Computed values

Task: estimate the PBE0-D3(BJ)//ωB97X-D3(BJ) result for the gas-phase dissociative electron attachment e⁻ + Si(allyl)(OMe)3 → Si(allyl)(OMe)2 + OCH3⁻ (remark: not checked against measurements).
Answer: thermochemical threshold energy at 0 K 3.32 eV

Q: What does r2SCAN+rVV10 give for the etch step (*N)2(*NH)Si(NH2) + HF(g) + NH3(g) → (*N)2SiF(NH2)···*NH2 + NH3(g) (HF adding across the Si-N back bond (to *NH), with NH3 as the proton's relay) on β-Si3N4(0001) with 6.0 NH2 and 6.0 NH per nm² (1.50 nm² cell)?
A: The length of the new Si-F bond in the product is 1.75 Å and the length of the new N-H bond in the product is 1.04 Å.

Task: estimate the PBE0-D3(BJ) result for the gas-phase reaction Bi(iPr)3 → Bi(iPr)2 + iPr (remark: not checked against measurements).
Answer: bond dissociation enthalpy at 298 K 177.3 kJ/mol and reaction entropy at 298 K and 1 bar 200 J/(mol K)

Task: estimate the rev-vdW-DF2 result for hydrogenation of the surface acac ligand to Hacac* by NH3*, leaving NH2*, on Ru(10-11) (Hacac: acetylacetone (enol), acac: acetylacetonate).
Answer: N-H distance in the transition state (breaking bond) 1.88 Å, O-H distance in the transition state (forming bond) 1.02 Å, magnitude of the transition state's imaginary frequency (rigid slab) 235 cm-1, net Bader charge on the adsorbate in the transition state -1.02 e and zero-point correction to the forward barrier -0.05 eV

Q: What does r²SCAN give for the point defect H_i in hafnon (HfSiO4) (in the q = +1 charge state) (remark: such values missed their lab check, which had only other elements; the frozen core may make Hf's shifts 10 to 20% too large)?
A: The initial-state Hf 4f binding-energy shift from the perfect crystal (one atom 2.5 Å from the defect's centre) is 0.48 eV, the initial-state Hf 4f binding-energy shift from the perfect crystal (one atom 2.9 Å from the defect's centre, the lower in value of 2 sorts there) is 0.30 eV and the initial-state Hf 4f binding-energy shift from the perfect crystal (one atom 2.9 Å from the defect's centre, the higher in value of 2 sorts there) is 0.47 eV.

Q: What does HSE give for an O vacancy near the interface of amorphous HfO2 on amorphous In3GaZn2O8 (1.7 Å into the amorphous In3GaZn2O8 from interface 1, at a site bonded to 1 Ga + 2 In + 1 Zn, Fermi level at the VBM of amorphous In3GaZn2O8, against O2 molecules) (remark: one site in one model; not checked against measurements)?
A: The formation energy (charge +1) is 2.57 eV and the formation energy (charge 0) is 4.00 eV.

Task: estimate the r2SCAN+rVV10 result for the reaction O-SiH3* + O3 → O-SiH2(OOOH)* (oxidant's insertion; following O-H* + SiH3(NiPr2) → O-SiH3* + HNiPr2; the grafted Si is bonded to one O of the surface) on α-cristobalite SiO2(101) with 4.9 single silanols per nm² (1.63 nm² cell) (remark: not checked against measurements).
Answer: adsorption energy before reaction (negative if bound) -0.31 eV and reaction energy (from the separated reactants to the product) -3.98 eV

Task: estimate the a mean-field microkinetic model on RPBE//rev-vdW-DF2 (worse than guessing on published processes) result for thermal (plasma-free) ALD of Mo on Mo(110), MoF5 + SiH4 chemistry (doses: 10 Pa for 2 s then 100 Pa for 10 s, with 5 s purges) (remark: this model missed its lab check; some by-products' volatility is assumed; no growth of Mo; that may be false, as this functional puts deposition too far uphill).
Answer: net Mo growth per cycle (100 °C) 0.00 atoms/nm²

Q: What does ωB97M-V/SMD//B3LYP-D4 with no outer waters give for the reaction [Cr(H2O)6]³⁺ + HO2⁻ ⇌ [Cr(HO2)(H2O)5]²⁺ + H2O in aqueous solution (ligand, in any protonation state: peroxide) (remark: this method missed its lab check; the method's mean absolute error on like measurements is 8.1 log units)?
A: The log10 of the binding constant at 25 °C is 22.7 and the standard Gibbs energy of reaction at 25 °C is -129.5 kJ/mol.

Q: What does r²SCAN give for an O atom (bonded to 1 In, 1 Ga and 2 Zn; 3.06 Å from the defect) at an O vacancy (charge 0; the missing O was bonded to 3 In and 1 Zn; nearest metals In at 1.5 Å, Zn at 1.8 Å, In at 2.3 Å, In at 2.9 Å and Zn at 3.3 Å) in amorphous In-Ga-Zn-O (In:Ga:Zn = 5:1:6) (remark: such values missed their lab check; a learned potential made the glass)?
A: The quadrupole coupling C_Q of ¹⁷O is 4.26 MHz and the field-gradient asymmetry η is 0.07.

Q: What does rev-vdW-DF2 on r2SCAN+rVV10 geometries give for one W atom on free-standing monolayer GaSe with one Se vacancy in the upper face (remark: the same calculation in r2SCAN+rVV10 missed its lab check)?
A: The binding energy (at its deepest site, against the free atom, positive if bound) is 6.63 eV, the energy relative to the free atom (at the transition state for passing through) is -1.60 eV, the energy relative to an adatom on the pristine sheet (at its deepest site) is -5.43 eV and the energy relative to an adatom on the pristine sheet (at the transition state for passing through) is -0.40 eV.

Task: estimate the ωB97M-V/C-PCM//B3LYP-D4 with no outer waters result for the conversion of [Fe(H2O)6]²⁺ to [Fe(C2H8N2)(H2O)4]²⁺ in water with uptake of one C2H8N2 and loss of 2 H2O (ligand, in any protonation state: ethylenediamine) (remark: the same calculation in ωB97M-V/SMD missed its lab check).
Answer: log10 of the binding constant at 25 °C 12.4

Task: estimate the detailed balance with unit sticking on optB88-vdW//rev-vdW-DF2 result for Si3H8 on Si/Ti-terminated Ti5Si3(0001) (remark: the same calculation in rev-vdW-DF2 missed its lab check on binding energies; the program warned about an electronic state).
Answer: log10 of the desorption rate constant in s⁻¹ (200 °C) -8.5, log10 of the desorption rate constant in s⁻¹ (300 °C) -3.9 and log10 of the desorption rate constant in s⁻¹ (400 °C) -0.7

Task: estimate the HSE result for Zn substituting for Ga in free-standing monolayer GaSe (remark: such sites, shapes and spins missed their lab check).
Answer: net spin moment (charge -1) 0.0 μB, distance from the Zn atom to its nearest neighbour, Ga (charge -1) 2.44 Å and Bader charge of the Zn atom (charge -1) 0.60 e

Task: estimate the r2SCAN+rVV10 on rev-vdW-DF2 geometries result for an ordered monolayer of the thiol C18H38S (R-SH → RS* + ½ H2, R = octadecyl) on (111) face of bare rhodium (packing density 4.02 molecules/nm², 1 per supercell) (remark: this kind of calculation missed its lab check; such changes were mostly too negative).
Answer: change in work function on coating -1.56 eV

Q: What does r²SCAN give for an O atom (bonded to 2 Ga and 1 Zn; 3.43 Å from the defect) at an O vacancy (charge +2; the missing O was bonded to 1 Ga and 2 Zn; nearest metals Zn at 1.9 Å, Zn at 2.0 Å, Ga at 2.2 Å, Zn at 3.3 Å and Ga at 3.5 Å) in low-density amorphous InGaZnO4 (5.24 g/cm³) (remark: such values missed their lab check; a learned potential made the glass)?
A: The quadrupole coupling C_Q of ¹⁷O is 4.09 MHz and the field-gradient asymmetry η is 0.49.